First-principles data

Crystal	Space group	System	Functional	Remark	Solute-vacancy binding energy (positive if they attract) [eV]
OsAl	Pm-3m	vacancy-mediated K diffusion, on Al's site, paired with a vacancy of Al	r²SCAN	not checked against measurements; in the lowest pair an atom of Os has filled the Al vacancy and left its own site empty	2.20